DFT results

| formula | symmetry | method | result |
|---|---|---|---|
| TlFeO2Br2 | Pmm2 | r²SCAN+U+rVV10 | magnitude of the Fe spin magnetic moment with spin-orbit coupling 3.89 μ_B |
| monoclinic LiBiBr4 | C2/m | r²SCAN+rVV10 | atomic volume 29.9 Å³/atom |